Calculations on Si4C(100) surface (I-4m2, tetragonal) (slab thickness = 5.3 Å) with r2SCAN meta-GGA yield a calculated bandgap energy of 0.00 eV. In experiments on Si0.8C0.2 (alloy, amorphous), the band gap is 2.0 eV (film, plasma-deposited from SiH4 and C2H4).

Calculations on Ti2CrN3 (Immm) with GGA-PBEsol yield an a-axis lattice constant of 2.953 Å, a unit-cell edge length b of 4.172 Å, a c of 8.762 Å, a mass density of 5.837 g/cm³, a ⟨dNN⟩ of 2.055 Å and an average distance from Cr to its 6 nearest neighbors of 2.069 Å.